Computed values

[hybrid DFT (HSE06)] SrNiGe₃(100) surface [I4mm, #107], 8.7 Å thick film (remark: doubtful): DOS near E_F (about ±0.2 eV) = 0.316 states/eV per atom